Simulation summary

RPBE//r2SCAN+rVV10 run on Ru(0001) at a terrace loading of 8.9 F/nm², etch step *RuF3 + *F → RuF4(g) (the Ru is an adatom, and takes F from the terrace), simulation cell with a 1.01 nm² cross-section parallel to the surface (remark: not checked against measurements; the open-shell product is less sure) finished: ΔE_rxn (to separated products) = 0.84 eV
RPBE//rev-vdW-DF2 run on reaction of adsorbed MoOF₄ with adsorbed Si(CH₃)₃ to form adsorbed MoOF₃ and SiF(CH₃)₃ on Mo(110) (remark: this method puts whole depositions too far uphill) finished: reaction energy E_rxn, non-interacting separate adsorbates = -0.85 eV